First-principles data

compound; space group; theory; Bi 6s PDOS per atom integrated over occupied states; occupied Bi 6s band centre relative to EF [eV]; Bi 6p PDOS per atom integrated over occupied states; occupied Bi 6p band centre relative to EF [eV]
La6Ru3Bi; P21/m; r²SCAN; 1.6; -10.55; 3.7; -2.05